Calculated properties

## Rb₂NaLiO₂ (space group Ibam)
r²SCAN+rVV10 results
distance to the next valence band: 0.00 eV

## K₂ZnSn₂Se₆ (space group P4/ncc)
r²SCAN+rVV10 results
distance to the next valence band: 0.00 eV

## C₆H₆NO₅P (space group Fdd2)
r²SCAN+rVV10 results
distance to the next valence band: 0.00 eV

## Pb₂(IO₃)(PO₄) (space group P2₁/c)
r²SCAN results
distance to the next valence band: 0.00 eV

## Cs₃Li₂ScBr₈ (space group P3̄m1)
r²SCAN+rVV10 results
distance to the next valence band: 0.00 eV

## C₁₃H₁₁Cl₂N₃O₃ (space group P2₁)
r²SCAN+rVV10 results
distance to the next valence band: 0.00 eV

## SrTiGeO₅ (space group C2/c)
r²SCAN results
distance to the next valence band: 0.00 eV

## Rb₂SrPa₂O₇ (space group I4/mmm)
r²SCAN results
distance to the next valence band: 0.07 eV